Formula, Symmetry, System, Method, Result, lab value
Rb2AgLuI6, Fm-3m, -, HSE06, calculated min. direct gap 3.22 eV; crystal density 4.66 g/cm³; energy relative to competing phases 45 meV per atom, -
CPNF2, Pmn21, -, r2SCAN+D4, calculated min. direct gap 3.90 eV, -
lithium cadmium aluminum sulfide LiCd2AlS4, No. 6, -, HSEsol, calculated min. direct gap 2.63 eV; crystal density 3.61 g/cm³; energy relative to competing phases 56 meV per atom, -
RbLiMnTe2, I-4m2, -, HSE06, calculated min. direct gap 3.07 eV, -
Pd2SeSCl2, No. 8, -, HSE06, calculated min. direct gap 2.47 eV, -
CaSiB2O6, No. 1, -, HSE06, calculated min. direct gap 7.10 eV; crystal density 3.09 g/cm³; energy relative to competing phases 90 meV per atom, -
lead thorium oxide Pb2Th5O12, No. 12, non-spin-polarized, r2SCAN+rVV10, calculated min. direct gap 3.17 eV, -
SrBrCl, Pnma, -, HSE06, calculated min. direct gap 6.14 eV, -
NaAlSiS4, No. 82, -, HSEsol, calculated min. direct gap 5.10 eV; crystal density 2.11 g/cm³; energy relative to competing phases 27 meV per atom, -
TeO3, R-3c, -, HSE06, calculated min. direct gap 3.04 eV, -
cesium cobalt scandium selenide CsCoScSe3, No. 63, -, HSE06, calculated min. direct gap 2.11 eV, -
foordite (tin niobate), -, -, HSE06, calculated min. direct gap 2.78 eV; crystal density 5.69 g/cm³; energy relative to competing phases -8 meV per atom, -
sodium platinum hydride Na2PtH6, No. 139, -, r2SCAN, calculated min. direct gap 4.33 eV, -
potassium palladium selenide K2PdSe2, No. 71, -, HSE06, calculated min. direct gap 2.34 eV, -
CaGeO2(OH)2, No. 14, -, PBE, calculated min. direct gap 2.57 eV, -
lithium tetrahydrogallate, No. 63, -, HSE06, calculated min. direct gap 6.29 eV, -
cesium copper fluoride CsCuF3, No. 140, -, HSE06, calculated min. direct gap 4.94 eV; crystal density 4.91 g/cm³, -
zinc beryllium nitride ZnBe5N4, No. 156, -, HSE06, calculated min. direct gap 4.32 eV, -
α-hexacelsian (barium aluminum silicate), -, -, HSE06, calculated min. direct gap 6.88 eV, -
lutetium yttrium fluoride LuYF6, No. 2, -, HSE06, calculated min. direct gap 10.66 eV, -
zinc pyrosulfate, No. 4, -, r2SCAN, calculated min. direct gap 5.65 eV, -
rubidium beryllium phosphide RbBeP, No. 129, -, HSE06, calculated min. direct gap 1.81 eV, -
defect chalcopyrite zinc gallium sulfide, No. 82, -, r2SCANh, calculated min. direct gap 3.59 eV; crystal density 3.78 g/cm³; energy relative to competing phases -31 meV per atom, density 3.7 g/cm³
beryllium nickel oxide BeNi2O5, No. 156, -, HSE06, calculated min. direct gap 1.92 eV, -